Computed values

HSEsol predicts that monoclinic In17NbSb6S36 (Pm) has a D_calc of 4.75 g/cm³. DFT-r2SCAN gives chalcopyrite copper indium diselenide (I-42d) a net spin moment of 0.0 μ_B/atom.